Simulation summary

SrCaSn2Te2S2 in P2/m; vdW-DF2 (remark: doubtful: the cell and its end members may not have kept one structure); energy of mixing from SrCaSn2Te4 and SrCaSn2S4 in the P2/m structure: 109.1 meV/atom